According to r2SCAN+rVV10, an O atom (in C3H9O4Si; bonded to O and Si) of the adsorbed product of the step O-SiMe2(OMe)* + O3 → O-SiMe(OMe)(OOOMe)* (earlier: SiMe2(OMe)2 binds at O-H and loses OMe as MeOH) on α-cristobalite SiO2(101) with 4.9 single silanols per nm² (coverage 0.61 per nm²) (remark: the product may have lower forms) has a bond length O-O of 1.45 Å, a bond length O-Si of 1.68 Å and a height above the adsorbate-free surface's top heavy atom of 2.5 Å. At the r2SCAN meta-GGA level, an O atom (bonded to 1 In and 3 Zn at 1.97 to 2.22 Å) in In-Zn-O in the amorphous phase (In:Zn at. ratio 2:1) (quenched structure 4, no defects) (remark: such values missed their lab check; a learned potential made the glass; the sign means little, as η is near 1) shows a quadrupole coupling C_Q of ¹⁷O of -1.87 MHz and a field-gradient asymmetry η of 1. According to PBEsol on r2SCAN geometries, one impact of a neutral 25 eV Ar atom on Si(111) with one CH3 on each top-layer Si atom (normal incidence, aim point 0.1 Å from the highest-lying Si, line–atom distances 0.96 Å (H, 2.3 Å above top) and 0.99 Å (H, 2.3 Å above top), 0 K slab) (remark: not checked against measurements; a longer run might end differently; one trajectory, not a mean) has a lasting energy change (of the relaxed slab and whatever left it, at rest, over the untouched slab and the free projectile) of 5.20 eV. At the RPBE on r2SCAN+rVV10 geometries level, a shorted FeCAP made of (001)-oriented Pca21 ZrO2 and (111)-oriented, titanium-terminated TiN electrodes (8 cation planes thick, rock-salt TiN strained to fit the film, abrupt single-domain model, polarization counted from cubic fluorite, with 1 O added for each outermost cation at its top interface, polarized away from the top interface) (remark: not checked against measurements) shows an out-of-plane electric field in the film (negative if it opposes the polarization) of -3.7 MV/cm. At the r2SCAN+rVV10 with HSE06 band edges level, the Gd_{Al} defect in tetragonal ordered AlSb0.5As0.5 [P-4m2] (ordered alloy, at the chemical-potential limit that minimizes the defect formation energy, μ_Gd = -2.43 eV and μ_Al = 0 eV referenced to the elements) (remark: the guest's 4f shell is frozen; not checked against measurements) shows a formation energy with Fermi level at valence band top (charge 0) of 2.09 eV and a formation energy with Fermi level in mid gap of 2.09 eV. According to PBEsol on r2SCAN+rVV10 geometries, a polar Pca2_1 Hf0.5Zr0.5O2(001) slab between the (110) faces of two copper electrodes shorted together (8-cation-layer film, cation-ordered, fcc Cu electrodes strained to the film's lattice, monodomain, sharp interfaces, polarization referenced to the cubic fluorite phase) (remark: the same calculation in HSE06 missed its lab check) has an electron barrier (interface that the polarization points toward) of 1.98 eV and a hole barrier (interface that the polarization points toward) of 2.05 eV. At the PBEsol on r2SCAN geometries level, hafnium diffusion by exchange with a vacancy in trigonal Ni2Al3 [P-3m1] (initial configuration Hf on Ni site plus V(Ni), ground-state pair has Hf shifted to the Al site) (remark: not checked against measurements; an upper bound; activation energies built on it missed their lab check) shows a migration barrier (within the (001) plane) of 2.25 eV, a upper bound on the migration barrier (in all three dimensions) of 2.44 eV and a top of the highest hop in which the guest moves (above the lowest guest-vacancy pair) of 1.57 eV. At the r2SCAN meta-GGA level, cleavage through a sheet of Y on Cu sites in the (100) plane of Cu [Fm-3m] (3.92 Y per nm² or 1 per 4 primitive cells of the plane, neutral cell, cut between atomic planes 1.79 Å apart) shows a rigid separation energy (at a rigid opening of 2.2 Å) of 2.724 J/m² and a rigid separation energy (rigidly separated, far apart) of 3.049 J/m². At the r2SCAN meta-GGA level, a Zn atom (bonded to 4 O; 3.74 Å from the defect) at an O vacancy (charge +2; the missing O was bonded to 2 Ga and 1 Zn; nearest metals Ga at 2.7 Å, Ga at 3.2 Å, Ga at 3.3 Å, Zn at 3.4 Å and Ga at 3.5 Å) in Ga-Zn-O in the amorphous phase (Ga:Zn at. ratio 1:1) (remark: such values missed their lab check; a learned potential made the glass; includes a lasting rearrangement of the glass) shows a quadrupole coupling C_Q of ⁶⁷Zn of 26.4 MHz and a field-gradient asymmetry η of 0.47. At the PBEsol ΔSCF on HSE06 geometries level, a Si atom (bonded to 1 O at 1.64 Å, 2 N at 1.76 to 1.77 Å and 1 C at 1.85 Å; 3.5 Å from the defect's centre; 0.8 Å into the 4H-SiC from the interface) at interstitial H (charge -1; 3.8 Å into the 4H-SiC from the interface) in a stack of nitrided SiO2/4H-SiC(11-20) (remark: atoms' shifts narrowly missed their lab check; one small model of the interface; the frozen core made Si's shifts 12% too large in test molecules) shows a core-level Si 2p binding-energy shift (relative to the mean line inside the 4H-SiC without the defect) of 0.63 eV, an initial-state part of the Si 2p shift (relative to the mean line inside the 4H-SiC without the defect) of 0.13 eV and a final-state (screening) part of the Si 2p shift (relative to the mean line inside the 4H-SiC without the defect) of 0.50 eV. At the HSE06-D3(BJ)//r2SCAN+rVV10 level, the ligand transfer F* + SiCl2(CH3)2 → Cl* + SiFCl(CH3)2, which hands Cl to the added Zn atom (originally bonded to 5 F) on ZnF2(110) with one added ZnF2 unit (1.65 nm² cell) (remark: r2SCAN+rVV10 missed its lab check on barriers; the product has a lower form) shows an overall barrier (largest rise from any state to a later one, desorption included) of 1.20 eV. At the r2SCAN meta-GGA level, the Pt_{i} defect in α-Ga2O3 [R-3c] (remark: the guest may have taken a host atom's site) shows a Bader charge of the Pt atom (defect charge +4) of 1.54 e. At the r2SCAN meta-GGA level, an O atom (bonded to 4 Zn; 3.01 Å from the defect) at interstitial H (charge -1; as a hydroxyl; nearest metals Zn at 2.3 Å, Zn at 2.5 Å, Zn at 2.5 Å, Zn at 2.5 Å and In at 2.8 Å) in In-Zn-O in the amorphous phase (In:Zn at. ratio 1:5) (remark: not checked against measurements; a learned potential made the glass; it may ionize in a larger cell; metals trap two of the electrons, and in HSE06 such forms are almost never as stable as charge +1; includes a lasting rearrangement of the glass; without the cell's charged background, about 0.2 eV higher per unit of positive charge; with the core hole its sign may differ) shows an initial-state O 1s binding-energy shift (relative to its element's mean in the defect-free film) of -0.22 eV and an initial-state O 1s binding-energy shift (relative to the same atom without the defect) of -0.29 eV. According to PBE0-D3(BJ)//ωB97X-D3(BJ), the reactant-side complex (gas-phase insertion, Ta(CH3)3Cl2 + GeH2 → Ta(GeH2Cl)(CH3)3Cl) (calculated as a singlet) (remark: not checked against measurements) has an enthalpy at 298 K relative to the separated reactants of -119.0 kJ/mol. According to LAK on r2SCAN geometries, a Ga atom (bonded to 5 O; to 4 O without the defect; 2.54 Å from the defect) (the higher in coupling of 2 such) at interstitial H (charge -1; as a hydroxyl; nearest metals Ga at 2.4 Å, Zn at 2.4 Å, Ga at 2.5 Å, Ga at 2.5 Å and In at 2.8 Å) in amorphous multicomponent oxide with In, Ga and Zn cations in a mole ratio of 1:4:1 (remark: such values missed their lab check; a learned potential made the glass; metals trap two of the electrons, and in HSE06 such forms are almost never as stable as charge +1) has a quadrupole coupling C_Q of ⁷¹Ga of 26.1 MHz. At the r2SCAN+rVV10 level, the etch step (*Si)2GeCl2 + HCl(g) → (*Si)GeCl3 + *SiH (HCl breaking the Ge-Si back bond; once the site has reacted with 1 HCl) on (2×1)-reconstructed Si0.5Ge0.5(100) surface with each dimer atom terminated by one chlorine atom (at the Ge atom initially bonded to two Cl (2.17, 2.19 Å) and two Si (2.41, 2.43 Å), 2.43 Å bond cleaved, 1.22 nm² surface cell) (remark: includes the strain of a crowded layer; one random arrangement of the alloy) shows a length of the new Ge-Cl bond in the product of 2.15 Å and a length of the new Si-H bond in the product of 1.48 Å. According to r2SCAN with half a core hole, an O atom (of a hydroxyl; neighbours Zn at 2.06 Å (which has 4 O), In at 2.28 Å (5 O), In at 2.38 Å (5 O); H at 0.981 Å; 0.98 Å from the defect) at interstitial H (charge +1; as a hydroxyl; nearest metals Zn at 2.4 Å, In at 2.7 Å, In at 2.7 Å, Zn at 2.9 Å and Zn at 3.0 Å) in amorphous multicomponent oxide with In, Ga and Zn cations in a mole ratio of 2:1:3 (broadened by 1 eV, energy scale aligned to the experimental peak of ZnO) (remark: such values missed their lab check; a learned potential made the glass) has an onset of the O K-edge absorption (where the cross-section reaches 0.25 Mb) of 533.36 eV, a centroid of the O K-edge absorption (over 528 to 548 eV) of 539.75 eV, a peak energy of the O K-edge absorption (1st of 2 peaks) of 535.3 eV and a peak energy of the O K-edge absorption (2nd of 2 peaks) of 538.8 eV. At the LAK on r2SCAN geometries level, an O atom (bonded to 2 Ga and 1 Zn; 3.91 Å from the defect) at an O vacancy with one H 3.9 Å away (charge -1; as H on metal; the missing O was bonded to 1 Ga and 3 Zn; the metals nearest to the vacant site are Ga at 1.6 Å, Zn at 1.6 Å, Ga at 2.0 Å, Ga at 3.2 Å and Ga at 3.3 Å) in amorphous multicomponent oxide with In, Ga and Zn cations in a mole ratio of 1:3:2 (remark: such values missed their lab check; a learned potential made the glass; it may ionize in a larger cell; metals trap two of the electrons, and in HSE06 such forms are almost never as stable as charge +1) shows a quadrupole coupling C_Q of ¹⁷O of 5.58 MHz. At the HSE06 + one-dimensional multiphonon theory level, the As_{O} defect in alpha-Al2O3 (overall spin moment 1 μB when the defect charge is +2, 0 μB when it is +1) (remark: one charge is never the lowest (negative U); such values missed their lab check badly, and real capture can be far faster) shows a direct multiphonon capture cross-section at 300 K (hole capture at charge +1) of 1.8e-23 cm², a direct multiphonon capture cross-section at 450 K (hole capture at charge +1) of 1.7e-22 cm², a direct multiphonon capture coefficient at 300 K (hole capture at charge +1) of 1.5e-16 cm³/s and an activation energy of the capture cross-section near 300 K (hole capture at charge +1) of 0.13 eV. At the RPBE//rev-vdW-DF2 level, SiHI2 adsorbed on Si-terminated Mo3Si(110) precovered with 14.8 F per nm² (1.35 nm² cell) (remark: the same calculation in rev-vdW-DF2 missed its lab check on clean surfaces; the surface itself rearranges; the layer rearranges into a higher form than its reference, and a lower one may exist; the layer has a lower arrangement that the search missed; may include a further rebuilding of the surface) shows a formation energy (against HI(g), SiH4(g) and H2(g)) of 0.01 eV. According to r2SCAN+rVV10, a 4-layer GaSe stack with AbbA BccB AbbA BaaB stacking (stacking sequence read from the bottom up, capital letters denote anions) (remark: not checked against measurements) has a share of the conduction band minimum on layer 1 from the bottom of 19 %, a share of the conduction band minimum on layer 2 from the bottom of 31 %, a share of the conduction band minimum on layer 3 from the bottom of 31 % and a share of the conduction band minimum on layer 4 from the bottom of 19 %. According to optB88-vdW//rev-vdW-DF2, the reaction Al(CH3)2(Cp)* → Al(CH3)(Cp)* + CH3* on Al-terminated D023-ZrAl3(110) (remark: the same calculation in rev-vdW-DF2 missed its lab check; the saddle has no imaginary mode on a rigid slab) has an activation barrier from the adsorbed reactant of 0.00 eV and an energy of the transition state relative to the gas-phase reactant of -1.38 eV. According to HISS, Pd on In's site in bixbyite In2O3 [Ia-3] (on the In site with 6 O neighbours at a mean 2.18 Å, net spin 0 μB at charge +1 and 1 μB at charge 0) (remark: the carrier changes its orbital on the way; such barriers missed their lab check, and real ones can be far lower) has a Marcus capture barrier (electron capture at charge +1) of 0.02 eV. At the HSE06-D3(BJ)//r2SCAN+rVV10 level, the reaction Ge-H* + SiH(NMe2)3 → Ge-NMe2* + SiH2(NMe2)2 (ligand's swap with surface hydrogen) on 2×1-reconstructed Ge(100) with each dimer atom terminated by one H (slab model with a 1.28 nm² lateral cell) (remark: not checked against measurements) shows an adsorption energy before reaction (negative if bound) of -0.72 eV, a reaction energy (from the separated reactants to the separated products) of 0.56 eV, a reaction energy (from the separated reactants to the separated products, at the best site found) of 0.48 eV, a reaction energy (from the separated reactants to the adsorbed products, before desorption) of -0.07 eV and a desorption energy of the gaseous product of 0.63 eV.